Simulation summary

r2SCAN meta-GGA run on amorphous In-Ga oxide (In:Ga = 1:1), O atom (bonded to 2 In and 2 Ga; 3.16 Å from the defect) at interstitial H (charge -1; as a hydroxyl; nearest metals Ga at 2.5 Å, In at 2.6 Å, Ga at 2.8 Å, In at 3.2 Å and In at 3.3 Å) (remark: not checked against measurements; a learned potential made the glass; metals trap two of the electrons, and in HSE06 such forms are almost never as stable as charge +1; without the cell's charged background, about 0.2 eV higher per unit of positive charge; with the core hole its sign may differ) finished: initial-state O 1s binding-energy shift (relative to its element's mean in the defect-free film) = 0.97 eV, initial-state O 1s binding-energy shift (relative to the same atom without the defect) = 0.00 eV